DFT results

the reaction SiH4* + Cl* → SiH3* + HCl* on Ru/Si-terminated CsCl-type RuSi(110) precovered with 7.2 Cl per nm² (0.97 nm² of surface per periodic cell) was studied in optB88-vdW//rev-vdW-DF2 (remark: the same calculation in rev-vdW-DF2 missed its lab check on clean surfaces' barriers; an adsorbed state may be short-lived; the surface itself rearranges; the layer rearranges into a higher form than its reference, and a lower one may exist), where its reverse reaction barrier with respect to separately adsorbed products equals 0.66 eV.
Within RPBE//rev-vdW-DF2, the reaction Mo(CH3C(O)CC(CH3)O)(acac)* → Mo(acac)* + CH3C(O)CC(CH3)O* on Mo(110) precovered with 11.4 O per nm² (1.75 nm² cell, acac: acetylacetonate) (remark: the layer has a lower arrangement that the search missed; the layer rearranges into a higher form than its reference, and a lower one may exist; the barrier may be too low, as DFT didn't follow the whole path) is found to have a reverse reaction barrier with respect to separately adsorbed products of 3.40 eV.
Within RPBE//rev-vdW-DF2, dissociation of adsorbed Si2H6 into 2 adsorbed SiH3 on the Si-terminated TaSi2(10-12) surface precovered with 11.8 Si per nm² (1.53 nm² of surface per periodic cell) is found to have a reverse reaction barrier with respect to separately adsorbed products of 2.72 eV and a transition-state energy referenced to the vapour-phase reactant of 1.53 eV.
Within optB88-vdW//rev-vdW-DF2, the reaction SiH3Cl* → SiH3* + Cl* on Ni-terminated δ-Ni2Si(100) (axes b < a < c) precovered with 2.9 PF3 per nm² (1.05 nm² cell) (remark: the same calculation in rev-vdW-DF2 missed its lab check on clean surfaces' barriers; the layer rearranges into a higher form than its reference, and a lower one may exist; the barrier may be too high, as the path starts above the reactants' lowest state) is found to have a reverse reaction barrier with respect to separately adsorbed products of 0.99 eV.